Computed values

When In4N2AsSb (Pmm2, #25) is calculated with M06-SX, the density of states within about 0.2 eV of the Fermi level is 0.088 states/eV per atom. When Sc3Co4Zn (R-3m, #166) is calculated with MS1, the density of states within about 0.2 eV of the Fermi level is 0.478 states/eV per atom. We ran LDA on PdCuGa2 (P4/mmm, #123) and found that its density of states within about 0.2 eV of the Fermi level is 0.305 states/eV per atom and its mean Fermi velocity is 8.366 10⁵ m/s. When Fe3Ir (P6_3/mmc, #194) ((0001)-plane biaxial strain: -1.5%) is calculated with PBEsol, the density of states within about 0.2 eV of the Fermi level is 1.178 states/eV per atom, the energy relative to the unstrained cell is 12.15 meV/atom and the mean in-plane stress, positive in tension is -11.92 GPa. When Cu6Sn (R-3m, #166) ((10-10)-plane biaxial strain: +2.25%) is calculated with LDA, the density of states within about 0.2 eV of the Fermi level is 0.291 states/eV per atom. We ran WC on EuGe2-type barium disilicide ((11-20)-plane biaxial strain: +1.5%) and found that its density of states within about 0.2 eV of the Fermi level is 0.260 states/eV per atom and its mean Fermi velocity is 5.905 10⁵ m/s. We ran PBEsol+SOC on NpPd2Si2 (I4/mmm) (+2.4% biaxial strain in the (110) plane) (remark: not the ground state) and found that its density of states within about 0.2 eV of the Fermi level is 1.471 states/eV per atom, its largest spin moment on one atom is 3.125 μB and its largest orbital moment on one atom, in size is 3.096 μB. We ran r²SCAN-L on D022 VNi3 (I4/mmm) and found that its density of states within about 0.2 eV of the Fermi level is 0.651 states/eV per atom and its mean Fermi velocity is 2.775 10⁵ m/s. When Pd4Ag2ZnHg (P4/mmm, #123) is calculated with LDA, the density of states within about 0.2 eV of the Fermi level is 0.260 states/eV per atom. When Sr4Ni3P (Pmm2, #25) is calculated with r²SCAN+rVV10, the density of states within about 0.2 eV of the Fermi level is 0.504 states/eV per atom. We ran r²SCAN+D3(BJ) on sulphur (S) (P4_2/mnm, #136) (under 4 GPa pressure) (remark: doubtful) and found that its density of states within about 0.2 eV of the Fermi level is 0.513 states/eV per atom and its mean Fermi velocity is 5.823 10⁵ m/s. We ran BLYP on Zr2AgAuHg4 (Amm2, #38) and found that its density of states within about 0.2 eV of the Fermi level is 0.608 states/eV per atom. We ran SCAN+rVV10 on Hf4InGa (Cmmm, #65) and found that its density of states within about 0.2 eV of the Fermi level is 0.382 states/eV per atom. When VFe2Ni3 (P4/mmm) (+0.8% biaxial strain in the (001) plane) is calculated with r2SCAN, the density of states within about 0.2 eV of the Fermi level is 0.662 states/eV per atom, the spin polarisation near the Fermi level is -21.69 % and the largest spin moment on one atom is 2.857 μB. When NbCo2Pt (Fm-3m, #225) is calculated with WC, the density of states within about 0.2 eV of the Fermi level is 1.512 states/eV per atom, the mean Fermi velocity is 2.043 10⁵ m/s, the spin polarisation near the Fermi level is -55.28 % and the largest spin moment on one atom is 0.670 μB. When MoW2S4Se2 (P-3m1, #164) is calculated with r²SCAN+rVV10, the density of states within about 0.2 eV of the Fermi level is 0.400 states/eV per atom. When V3S5Se (P3m1, #156) is calculated with HSE06+D3(BJ), the density of states within about 0.2 eV of the Fermi level is 0.025 states/eV per atom, the spin polarisation near the Fermi level is 98.84 % and the largest spin moment on one atom is 1.161 μB. When TaAg (P4/mmm) is calculated with SCAN, the density of states within about 0.2 eV of the Fermi level is 0.797 states/eV per atom and the mean Fermi velocity is 5.839 10⁵ m/s. When PdCu2Al (P4/mmm, #123) is calculated with LAK, the density of states within about 0.2 eV of the Fermi level is 0.389 states/eV per atom and the mean Fermi velocity is 6.928 10⁵ m/s. When HfMoS3Te (P3m1) is calculated with r2SCAN, the density of states within about 0.2 eV of the Fermi level is 0.387 states/eV per atom. We ran LDA on LaY2Co2B2O3 (I4/mmm, #139) and found that its density of states within about 0.2 eV of the Fermi level is 0.322 states/eV per atom. When dizirconium silicide (Zr2Si) (I4/mcm, #140) is calculated with r2SCAN, the density of states within about 0.2 eV of the Fermi level is 0.441 states/eV per atom. When Hf6AlGaN2 (Amm2, #38) (under uniaxial strain of +1.6% in the [001] direction) is calculated with r2SCAN, the density of states within about 0.2 eV of the Fermi level is 0.453 states/eV per atom, the energy relative to the unstrained cell is 2.315 meV/atom and the uniaxial stress, positive in tension is 2.852 GPa. When Sc5In4Ge (P4/mmm, #123) ((110)-plane biaxial strain: +3%) is calculated with PBEsol, the density of states within about 0.2 eV of the Fermi level is 1.135 states/eV per atom, the energy relative to the unstrained cell is 13.99 meV/atom and the mean in-plane stress, positive in tension is 3.540 GPa. We ran rev-vdW-DF2 on Ge2Ga2S5 (P-3m1, #164) ((0001)-plane biaxial strain: -2.4%) and found that its density of states within about 0.2 eV of the Fermi level is 0.138 states/eV per atom, its energy relative to the unstrained cell is 9.865 meV/atom and its mean in-plane stress, positive in tension is -3.494 GPa. We ran PBEsol on beta1-trinickel silicide (+2.4% shear deformation between [110] and [001]) and found that its density of states within about 0.2 eV of the Fermi level is 0.552 states/eV per atom, its mean Fermi velocity is 1.505 10⁵ m/s, its energy relative to the unstrained cell is 2.769 meV/atom and its shear stress is 3.551 GPa. When silver antimony telluride (AgSbTe2) (Amm2, #38) is calculated with LDA, the density of states within about 0.2 eV of the Fermi level is 0.436 states/eV per atom and the mean Fermi velocity is 6.648 10⁵ m/s. When HfMo2Si2C5 (P3m1, #156) is calculated with LDA, the density of states within about 0.2 eV of the Fermi level is 0.228 states/eV per atom. When CoCuAuNi2 (P4mm) (-1.6% biaxial strain in the (001) plane) is calculated with LDA, the density of states within about 0.2 eV of the Fermi level is 1.018 states/eV per atom, the spin polarisation near the Fermi level is -54.09 % and the largest spin moment on one atom is 1.664 μB. We ran HSE06 on Ta3Hf3GeSi2 (P-62m) and found that its density of states within about 0.2 eV of the Fermi level is 0.324 states/eV per atom. When Nb3Pt4 (I4/mmm, #139) is calculated with MGGAC, the density of states within about 0.2 eV of the Fermi level is 0.592 states/eV per atom. We ran LDA on AuCu3Sn4 (C2/m, #12) ((100)-plane biaxial strain: -0.8%) and found that its density of states within about 0.2 eV of the Fermi level is 0.319 states/eV per atom.